Zn_2 on θ-TaN(0001) terminated by 1 ML NH at the next N sites, putative global minimum, unreacted with the surface by PBEsol (remark: the same calculation in r2SCAN+rVV10 missed its lab check; an idealized termination) → average adatom–adatom binding energy per atom of the cluster, isolated-adatom reference (positive = attractive) 0.08 eV, energy cost of splitting off one atom as an isolated adatom 0.16 eV, E/atom above the bulk metal 1.38 eV, Eb/n relative to isolated gas-phase atoms (positive = bound) 0.21 eV
a-In–Ga–Zn–O with cation ratio In:Ga:Zn = 1:3:2, Ga atom (bonded to 4 O; 3.65 Å from the defect) at an O vacancy (charge 0; the missing O was bonded to 2 In and 2 Zn; nearest metals Zn at 1.4 Å, In at 1.8 Å, Zn at 2.3 Å, In at 3.1 Å and Zn at 3.2 Å) by r²SCAN (remark: not checked against measurements; a learned potential made the glass; with the core hole its sign may differ) → initial-state Ga 1s core-level binding energy shift relative to the Ga average in the defect-free film 0.20 eV, Ga 1s binding energy shift without final-state effects, relative to the same atom in the absence of the defect 0.31 eV
(0001) surface of β-Si3N4 bearing 6.0 OH and 6.0 NH per square nanometer, band of the symmetric C-H stretch of CH3 bonded to N (6 modes per cell) at the reacting site after the step O-H* + Hf(NMe2)4 → O-Hf(NMe2)3* + HNMe2, A_cell = 1.5 nm² by rev-vdW-DF2 (remark: such values missed their lab check in r2SCAN+rVV10; the product may have lower forms) → intensity-weighted mean harmonic frequency 2870 1/cm
corundum (aluminum(III) oxide), hydrogen-fluorine pair (H_{i}–F_{O}), spin-polarized, total moment 1 μB at charge state +3 and 0 μB at charge state +2, not the lowest-energy structure but a metastable one at charge state +3 by r²SCAN (remark: the pair isn't bound at some charges; one charge would lose its carrier to a band; such energies were too low in their lab check) → vertical optical emission energy, conduction band to defect, charge +3 before capture 6.35 eV, vertical optical ionization energy, hole to the valence band, initial charge state +3 0.80 eV
interstitial H near the interface of HfO2 on Ge(001), 1.2 Å into the Ge from interface 2, the lower (001) face of Ge against HfO2, bonded to 1 O at charge +1, bonded to 1 O at charge -1, Fermi level at the VBM of Ge, against H2 molecules by HISS (remark: one site in one model; its depth differs with its charge; not checked against measurements) → ΔHf (q = +1) -0.39 eV
4H-carborundum in P6_3mc, no. 186, scandium-magnesium pair (Sc_{Si}–Mg_{Si}), 4H polytype, charge 0, spin 3/2, on the hexagonal site of Si and the quasi-cubic site of Si, about Cs symmetry, nucleus: Si with 4 C at 1.82 to 1.88 Å, 3.95 Å from the atom with the most spin, mean of 2 alike by PBEsol on HSE06 geometries (remark: the ground state is unsure) → Voronoi spin population of the atom 0.011 electrons
diamond-cubic germanium in Fd-3m, no. 227, sulfur-sulfur pair (S_{Ge}–S_{Ge}), at the measured lattice, charge +2, D3d symmetry, local vibrational mode: the highest of 2, shared by the defect's S and S, 2-fold degenerate by r²SCAN → mode kinetic energy fraction on one of the two defect S atoms 0.32, proportion of the vibrational mode's kinetic energy carried by the other atom of the defect's S pair 0.27, fraction of the mode's kinetic energy on a Ge atom 2.38 Å from the defect's S atom (largest fraction among 6 such atoms) 0.04, kinetic energy fraction of the mode localized on the 2nd largest contributor of the 6 Ge neighbors at 2.38 Å from the defect S 0.04, fraction of the mode's kinetic energy on a Ge atom 2.38 Å from the defect's S atom (3rd largest fraction among 6 such atoms) 0.04, 4th largest fractional contribution to the mode kinetic energy among the 6 Ge neighbours 2.38 Å away from the S of the defect 0.04
reaction Ir(MeCp)(cod)* → Ir(MeCp)* + cod* on Ir(111) precovered with 0.6 (MeCp) per nm², 1.61 nm² cell, cod: 1,5-cyclooctadiene by rev-vdW-DF2 (remark: DFT didn't follow the whole path) → transition-state Ir–C bond length for the bond being broken 2.29 Å, ν_imag of the transition state (magnitude, slab frozen) 168 1/cm, total net Bader charge of the adsorbed species in the TS geometry 0.39 e, ΔZPE‡ (forward) -0.16 eV
the reaction CH3CH2OH* → CH3CHOH* + H* on Mo(110) precovered with 2.3 acac per nm², 1.75 nm² cell, acac: acetylacetonate by optB88-vdW//rev-vdW-DF2 (remark: the same calculation in rev-vdW-DF2 missed its lab check on clean surfaces' barriers; the layer has a lower arrangement that the search missed) → activation barrier relative to the adsorbed reactant 1.15 eV, reverse barrier referenced to the products adsorbed separately 0.88 eV
beta-Ga2O3 in C2/m, Ge on Ga's site next to interstitial O, charge +1, at a 6-fold site of Ga and a 3-fold site of O, C1 symmetry by PBEsol at r2SCAN's lattice → O–O bond length at the defect 1.423 Å
inward diffusion of O at the TiN(100) surface, 1.4 O atoms/nm², from its most stable site on the surface to that up to 2.15 Å deep by rev-vdW-DF2 + harmonic transition-state theory (remark: not checked against measurements) → log₁₀(k/s⁻¹) at 200 °C -22.1, log₁₀(k/s⁻¹) at 300 °C -16.0, log₁₀(k/s⁻¹) at 400 °C -11.8
IrAl intermetallic in Pm-3m, no. 221, Mg randomly substituted for Al, 25.0 defects per 100 lattice sites, i.e. 50% of the Al sublattice by PBEsol → density of states at the Fermi level 0.25 states/(eV atom)
zinc monoselenide (ZnSe) in F-43m, no. 216, V_Se at the Se core of the 30° Shockley partial dislocation, b = 1/6⟨112⟩, ξ ∥ ⟨110⟩, slip plane (111), lowest-energy core configuration found, one defect every 16.0 Å along the line by HSE06 on r2SCAN geometries (remark: the same calculation in r2SCAN missed its lab check in Si; includes the potential of a charged line, which depends on the cell) → Eb to the dislocation (Eb > 0 attractive), EF − E_VBM = 1.03 eV 2.31 eV, Eb to the dislocation (Eb > 0 attractive), EF − E_VBM = 2.31 eV 1.36 eV
α-quartz SiO2 in P3221, N on O's site next to interstitial Na, charge +1, spin 1/2, about C1 symmetry, nucleus: Si with 3 O at 1.59 to 1.63 Å and 1 N at 1.72 Å, 1.72 Å from the atom with the most spin by DD-PBE0 on HSE06 geometries (remark: the isotropic part lacks core polarization) → ²⁹Si isotropic hyperfine coupling constant 40.6 MHz, anisotropic part b of the silicon-29 hyperfine interaction (where A∥ = a + 2b) 0.45 MHz
monoclinic HfO2(001) after amination, bearing bridging NH2 at 3.8 nm⁻² and bridging OH at 3.8 nm⁻², band of the bend of OH bonded to two Hf (the higher in wavenumber of 2 such; 3 modes per cell) at the reacting site before the step N-H* + HfCl4 → N-HfCl3* + HCl, A_cell = 1.1 nm² by r2SCAN+rVV10 (remark: such values missed their lab check in r2SCAN+rVV10) → intensity-weighted mean harmonic frequency 1212 1/cm, ω_harm (D in place of H) 875 1/cm
monoclinic zirconium(IV) oxide in P2_1/c, no. 14, palladium substituting for zirconium (Pd_{Zr}), charge +1, spin 1/2, about C1 symmetry, nucleus: Zr with 7 O at 2.03 to 2.39 Å, 2.39 Å from the atom with the most spin by DD-PBE0 on HSE06 geometries (remark: hardly checked against measurements for such a metal; a lower, rearranged state exists; the isotropic part lacks core polarization) → axial hyperfine parameter b of ⁹¹Zr (defined by A∥ = a + 2b) 0.38 MHz
polar orthorhombic (Pca21) ZrO2 with La on 9.38% of the cation sites and V on 9.38% of the cation sites, stress-free, one quasi-random Zr26La3V3O64 cell, single domain, axis 1 the long one and 3 along the polarization as counted from fluorite by PBEsol (remark: not checked against measurements; the polar phase is strongly distorted) → d33,f piezo coefficient of a clamped thin film (c-axis direction) -6.30 pm/V
HfAl in Cmcm, Cl at a vacancy of Al near Al on Hf's site by r²SCAN → distance from the Cl defect atom to the nearest Al site of the perfect lattice 0.74 Å
wurtzite Al0.75Sc0.25N with O on 6.25% of the anion sites and compensating vacancies on 2.08% of the cation sites, (0001) film at +3% biaxial strain, one quasi-random Al35Sc12N45O3 cell, uniform polarization reversal through the layered hexagonal structure by PBEsol → spontaneous polarisation along c, taken as half the switched charge 91.3 μC cm⁻²
c-boron nitride, zinc interstitial defect (Zn_{i}), charge state q = 0 by r2SCAN + T-matrix and Boltzmann transport (remark: this method missed its lab check) → 300 K lattice thermal conductivity at a defect density of 1E17 cm-3 807 W/(m·K), phonon thermal conductivity at 300 K and a defect density of 1 × 10¹⁸ cm⁻³ 758 W/(m·K), lattice thermal conductivity κl (300 K, 1e19 defects/cm³) 550 W/(m·K), 300 K lattice thermal conductivity at a defect density of 1E20 cm-3 218 W/(m·K)
the aqueous cleavage of the Si-Ge bond of SiH(OH)2-GeH3 (a cluster model of SiGe) by HF2⁻ with NH4⁺, 3 further explicit waters, etchant at 1 mol/L, its parts already together, associative path by LC-ωPBE-D3(BJ)/SMD//B3LYP-D4 (remark: this method missed its lab check; in ωB97M-V/SMD it lies below a neighboring minimum, so is no barrier from that side) → Gibbs free energy of TS3 (H transfer) relative to the separated reactants at 25 °C 35.3 kJ mol⁻¹
I transfer to the surface (SiH2I2* → SiH2I* + I*) on the Si-terminated NiSi2(111) slab with a preadsorbed Cl layer of 7.8 atoms nm⁻², lateral cell area: 1.15 nm² by harmonic transition-state theory on r2SCAN+rVV10//rev-vdW-DF2 (remark: the same calculation in rev-vdW-DF2 missed its lab check on clean surfaces' barriers; the barrier may be too high, as the path starts above the reactants' lowest state; the surface itself rearranges; the layer rearranges into a higher form than its reference, and a lower one may exist) → log10(k1/s⁻¹), forward step, T = 200 °C -20.9, log10(k1/s⁻¹), forward step, T = 300 °C -15.2, log10(k1/s⁻¹), forward step, T = 400 °C -11.2, log10 of the reactive sticking probability at 300 °C, assuming no blocking by the layer -29.4
reaction Pt(CH2)(CH3)(cod)* → Pt(CH3)(cod)* + CH2* on Pt(111), cod: 1,5-cyclooctadiene by rev-vdW-DF2 (remark: this method missed its lab check; an adsorbate's ring lies on the surface, and has nearly left its metal) → activation barrier relative to the adsorbed reactant 0.37 eV
(110) facet of MgF2, ligand transfer F* + Ga(CH3)3 → CH3* + GaF(CH3)2, which hands CH3 to a top Mg atom (originally bonded to 5 F), A = 1.58 nm² per surface cell by r2SCAN+rVV10 (remark: the ligand ends on another atom) → carbon-magnesium distance in the product between the atoms that were meant to bond 3.83 Å
ditantalum carbide (Ta2C) in P-3m1, no. 164, fluorine interstitial defect (F_{i}), P_F2 = 1 bar, solid solution only, compounds not considered by PBEsol on rescaled r2SCAN geometries (remark: not checked against measurements; beyond the dilute limit, so only a formal value) → common logarithm of the equilibrium F-to-host atom ratio in solid solution at 100 °C 5.8, common logarithm of the equilibrium F-to-host atom ratio in solid solution at 400 °C 1.0, common logarithm of the equilibrium F-to-host atom ratio in solid solution at 800 °C -1.2
amorphous gallium-zinc oxide (1:1 Ga:Zn), O atom (neighbours Ga at 1.84 Å (which has 3 O), Ga at 1.90 Å (4 O), Zn at 1.96 Å (4 O); 2.84 Å from the defect) at an O vacancy holding one H (charge +1; as H on metal; the missing O was bonded to 1 Ga and 3 Zn; nearest metals Ga at 1.9 Å, Zn at 2.1 Å, Zn at 2.7 Å, Ga at 2.8 Å and Zn at 3.1 Å) by LAK ΔSCF on r2SCAN geometries (remark: not checked against measurements; a learned potential made the glass; without the cell's charged background, about 0.2 eV higher per unit of positive charge) → ΔBE(O 1s) relative to the O mean in the defect-free film 0.20 eV
single Al atom adsorbed on clean RuO2(110), unreacted adsorbed state by r2SCAN+rVV10 (remark: this method missed its lab check; the slab's magnetism may be an artefact) → binding energy relative to the free atom (positive = bound) 4.95 eV
amorphous InGaZnO4 of low density (5.24 g/cm³), metal atom (of those within 4 Å) whose 1s level changes most at interstitial H (charge +1) by r2SCAN ΔSCF (remark: not checked against measurements; a learned potential made the glass; most sites include a lasting rearrangement of the glass) → 1-standard-deviation spread of the In 3d XPS chemical shift over the 7 sites at which that atom is indium 0.24 eV
molybdenum mononitride (MoN) in Pnma, no. 62, osmium substituting for nitrogen (Os_{N}), chemical-potential range limited by precipitation of the pure elements or by vacancies forming spontaneously, without other compounds as competing phases by PBEsol on r2SCAN geometries (remark: not checked against measurements; the perfect host can distort, which makes this less sure) → solution energy of Os under Mo-rich conditions, relative to bulk Os 7.07 eV, solution energy of Os under N-rich conditions, relative to bulk Os 8.15 eV
Pb-substituted perovskite CaTiO3 (1 Pb on Ca sites per 8 formula units), no residual stress, S.G. Pm, a ≤ b ≤ c in the pseudocubic frame by LDA (remark: not checked against measurements; the perovskite cell's tilts and polarity may come from its cation order; includes local shifts around the defects) → mean polar displacement Δ_Ti along a 0.000 Å, mean Ti polar displacement ⟨ub⟩ 0.018 Å, average c-axis polar displacement of titanium atoms 0.031 Å
a-In–Ga–Zn–O with cation ratio In:Ga:Zn = 3:2:1, In atom (bonded to 5 O; 2.60 Å from the defect) at interstitial H (charge -1; as H on metal; nearest metals Zn at 1.7 Å, In at 1.8 Å, In at 2.6 Å, In at 3.3 Å and Ga at 3.7 Å) by HSE06 on r2SCAN geometries (remark: such values missed their lab check, which had only other elements; a learned potential made the glass; usually not the lowest form at this charge) → ¹¹⁵In quadrupolar coupling constant C_Q 293 MHz
Ge vacancy with added 4 H near the interface of pseudomorphic Si0.5Ge0.5 on Si(001), distance from interface 1 into the Si0.5Ge0.5: 3.5 Å by r²SCAN (remark: one site in one model; not checked against measurements) → E_pass (vs. H2 molecules, EF at Si0.5Ge0.5 midgap, exothermic if negative) -1.62 eV